Computed values

1. bixbyite In₂O₃, substitutional aluminum impurity at the indium site (AlIn), 1 × 10²⁰ cm⁻³ defects in the +2 charge state on S₆ indium sites, excluding phonon scattering by free carriers: r²SCAN + T-matrix and Boltzmann transport (remark: this method missed its lab check on dopants that give free carriers) phonon thermal conductivity at room temperature with the defect's mass mismatch but unchanged force constants 12.9 W/mK